Simulation summary

At the PBEsol with a finer k-mesh on r2SCAN+rVV10 geometries level, a shorted capacitor of polar (Pca21) ZrO2 (001) between Ti-ended TiN(111) electrodes (8 cation planes thick, rock-salt TiN strained to fit the film, abrupt single-domain model, polarization counted from cubic fluorite, polarized from bottom to top, with one O moved from the film's outermost layer into the electrode at the bottom interface, one per 80 Å², neutral cell) (remark: the same calculation in r2SCAN+rVV10 missed its lab check; an electrode reconstructed; the defect may be spread over several sites) shows an E(O moved into electrode) − E(O on its original site) of 0.51 eV.